PdSnIn2 in Cmmm
functional: DFT (PBEsol)
density of states within about 0.2 eV of the Fermi energy: 0.526 states/eV per atom
⟨vF⟩: 7.972 10⁵ m/s

BaSrPt2Ge6 in Amm2
functional: optB86b-vdW
density of states within about 0.2 eV of the Fermi energy: 0.328 states/eV per atom

Cu3Sn4 in C2/m, +2.25% shear strain between [100] and [010]
functional: hybrid DFT (HSE06)
density of states within about 0.2 eV of the Fermi energy: 0.312 states/eV per atom
energy relative to the unstrained structure: 0.841 meV atom⁻¹
σ_shear: 0.624 GPa

VCrIr3Ni3 in P-6m2
functional: DFT-LDA
density of states within about 0.2 eV of the Fermi energy: 1.019 states/eV per atom
spin polarization near the Fermi level: 8.74 %
highest spin moment of any atom: 0.698 μ_B

EuCo2Ge2 in I4/mmm
functional: PBEsol+SOC
density of states within about 0.2 eV of the Fermi energy: 1.294 states/eV per atom
highest spin moment of any atom: 6.400 μ_B
maximum absolute site-resolved orbital moment m_orb: 0.448 μ_B

IrOI2 in Immm
functional: rVV10
density of states within about 0.2 eV of the Fermi energy: 0.705 states/eV per atom
⟨vF⟩: 4.595 10⁵ m/s

Si2CGe in Pmm2, under uniaxial strain of -2.25% in the [010] direction, other dimensions fixed
functional: vdW-DF
density of states within about 0.2 eV of the Fermi energy: 0.051 states/eV per atom
energy relative to the unstrained structure: 5.303 meV atom⁻¹
uniaxial stress (tension positive): -4.667 GPa

MgCoGe in P4/nmm, +1.5% (001) biaxial strain
functional: DFT (r2SCAN)
density of states within about 0.2 eV of the Fermi energy: 0.581 states/eV per atom
energy relative to the unstrained structure: 4.169 meV atom⁻¹
mean biaxial stress (tension positive): 2.684 GPa

CaCrMnP2 in I-4m2
functional: TM
density of states within about 0.2 eV of the Fermi energy: 0.428 states/eV per atom
spin polarization near the Fermi level: 13.70 %
highest spin moment of any atom: 1.928 μ_B

Ba3MgO in Pm-3m, -2% (001) biaxial strain
functional: SCAN
density of states within about 0.2 eV of the Fermi energy: 0.835 states/eV per atom
energy relative to the unstrained structure: 1.159 meV atom⁻¹
mean biaxial stress (tension positive): -0.513 GPa

Ti2Zr2N3 in C2/m
functional: WC
density of states within about 0.2 eV of the Fermi energy: 0.383 states/eV per atom

SnGe3C2 in P3m1, +1.6% (0001) biaxial strain, out-of-plane dimension fixed
functional: hybrid DFT (HSE06)
density of states within about 0.2 eV of the Fermi energy: 0.076 states/eV per atom
energy relative to the unstrained structure: 7.046 meV atom⁻¹
mean biaxial stress (tension positive): 4.053 GPa

TiSeTe in P6_3mc
functional: DFT (r2SCAN)
density of states within about 0.2 eV of the Fermi energy: 0.390 states/eV per atom

In2Al3N3P2 in R3m, in the Ga2Al3N3P2 lattice
functional: BLYP
density of states within about 0.2 eV of the Fermi energy: 0.106 states/eV per atom

YScAl6 in P-6m2
functional: hybrid DFT (HSE06)
density of states within about 0.2 eV of the Fermi energy: 0.291 states/eV per atom

Ni2Si3 in P63/mmc
functional: rMS-RPBEl
density of states within about 0.2 eV of the Fermi energy: 0.272 states/eV per atom

PtRh3 in P4/mmm
functional: HISS
density of states within about 0.2 eV of the Fermi energy: 0.793 states/eV per atom
⟨vF⟩: 6.148 10⁵ m/s

Ti5Cu in Cmmm
functional: DFT (r2SCAN)
density of states within about 0.2 eV of the Fermi energy: 1.366 states/eV per atom

NaCl-type indium monotelluride, [001]–[110] shear strain: +3%
functional: DFT (r2SCAN)
density of states within about 0.2 eV of the Fermi energy: 0.479 states/eV per atom
⟨vF⟩: 9.449 10⁵ m/s
energy relative to the unstrained structure: 1.384 meV atom⁻¹
σ_shear: 0.475 GPa

barium disilicide (BaSi2) in P6/mmm
functional: hybrid DFT (HSE06)
density of states within about 0.2 eV of the Fermi energy: 0.493 states/eV per atom
⟨vF⟩: 6.704 10⁵ m/s

Y2TeSe in R3m, [11-20] axis strained uniaxially by -0.75%
functional: DFT (r2SCAN)
density of states within about 0.2 eV of the Fermi energy: 0.182 states/eV per atom
energy relative to the unstrained structure: 0.420 meV atom⁻¹
uniaxial stress (tension positive): -0.670 GPa

ZrIrCu in Cmcm, at a pressure of 15 GPa
functional: DFT (r2SCAN)
density of states within about 0.2 eV of the Fermi energy: 0.531 states/eV per atom

palladium(II) selenide (PdSe) in P4_2/mmc, at a pressure of 1.5 GPa
functional: vdW-DF3-opt1
density of states within about 0.2 eV of the Fermi energy: 0.331 states/eV per atom
⟨vF⟩: 2.610 10⁵ m/s

YHf2N3 in P-3m1
functional: SCAN+rVV10
density of states within about 0.2 eV of the Fermi energy: 0.234 states/eV per atom